Simulation summary

We ran M06-SX on a neutral Sn-site vacancy in K2H6SnO6 in R-3 (calculated in a cell of 60 atoms) and found that its theoretical largest energy gap near the Fermi level is 4.671 eV and its theoretical energy gap between occupied and unoccupied states is 4.671 eV. We ran HSE06 on Al2B5N7 in Cm and found that its theoretical largest energy gap near the Fermi level is 3.116 eV and its theoretical energy gap between occupied and unoccupied states is 3.116 eV.